formula & measured & functional & lattice constant a [Å] & lattice constant c [Å] \\
\hline
D88 Ti$_5$Si$_3$ & a = 7.448 Å (Mn5Si3 type) & optB88-vdW & 7.467 & 5.125 \\